First-principles data

We ran MACE-MPA-0 (machine-learned potential) on ScSbO$_{4}$ [Cmmm] and found that its average volume per atom is 12 Å^3/atom.
When Au4CuGa2 [Pbam] is calculated with r2SCAN meta-GGA, the average volume per atom is 17 Å^3/atom.
When Sc$_{2}$FeSiGe [C2/m] is calculated with HSE06 hybrid DFT, the average volume per atom is 16 Å^3/atom.
When Hf3SnO8 [P2] is calculated with DFT (PBEsol), the average volume per atom is 12 Å^3/atom.
When Cd$_{2}$ZrScBi$_{2}$ [P$\bar{4}$m2] is calculated with DFT (PBEsol), the average volume per atom is 25 Å^3/atom.
We ran HISS on La$_{2}$PtNiZn$_{4}$ [Amm2] and found that its average volume per atom is 20 Å^3/atom.
When PtCu3 [Pm-3m] is calculated with PET-OMat-S (machine-learned potential), the average volume per atom is 13 Å^3/atom.
When InGaTe$_{3}$ [P2$_{1}$/c] is calculated with r2SCAN+rVV10, the average volume per atom is 34 Å^3/atom.
We ran MS-B86bl on K$_{2}$H$_{2}$SSe [P$\bar{1}$] and found that its average volume per atom is 28 Å^3/atom.
When YNiGeSi [Cmcm] is calculated with DFT (PBEsol), the average volume per atom is 17 Å^3/atom.
We ran DFT (PBEsol) on CaAu$_{5}$Al [I$\bar{4}$m2] and found that its average volume per atom is 18 Å^3/atom.
When Sc2LiAlGa [Pmc21] is calculated with DFT (PBEsol), the average volume per atom is 19 Å^3/atom.
We ran HSE06 hybrid DFT on K2SrCd2O4 [C2/m] and found that its average volume per atom is 19 Å^3/atom.
We ran DFT (PBEsol) on AlB$_{2}$SbAs$_{2}$ [Cm] and found that its average volume per atom is 17 Å^3/atom.
We ran rev-vdW-DF2 on ZrSe$_{2}$ [P$\bar{6}$m2] and found that its average volume per atom is 25 Å^3/atom.
We ran PET-OMat-S (machine-learned potential) on PdPtNi$_{2}$Sn$_{4}$ [P4mm] and found that its average volume per atom is 18 Å^3/atom.